AlN, pair made of a Be-for-Al substitution and a Sc-for-Al substitution, charge +1, spin 1, about C1 symmetry, nucleus: Al with 4 N at 1.87 to 1.90 Å, 1.89 Å from the atom with the most spin; DFT-HSE06 (remark: the isotropic part lacks core polarization); isotropic ²⁷Al hyperfine coupling a -13.9 MHz; axial ²⁷Al hyperfine coupling b (A∥ = a + 2b) 0.57 MHz
α-Al2O3, Ta at an interstitial site, charge +1, spin 1, about S6 symmetry, nucleus: Al with 6 O at 1.79 to 2.23 Å, 2.3 Å from the atom with the most spin, mean of 2 alike; DD-PBE0 on HSE06 geometries (remark: the isotropic part lacks core polarization); isotropic ²⁷Al hyperfine coupling a -27.1 MHz; axial ²⁷Al hyperfine coupling b (A∥ = a + 2b) 0.29 MHz